Calculated properties

## polar orthorhombic (Pca21) HfO2 with Yb on 12.5% of the cation sites and compensating vacancies on 3.12% of the O sites, fully relaxed, single Hf28Yb4O62 SQS
LDA results
remark: not checked against measurements
Hill bulk modulus: 226 GPa
Hill shear modulus: 95 GPa

## W [Im-3m], Ti on W's site at the top of the slip by 1/2[1-11] on (110)
PBEsol on r²SCAN geometries results
remark: not checked against measurements
segregation energy (on the site nearest the fault plane, negative if bound): 0.054 eV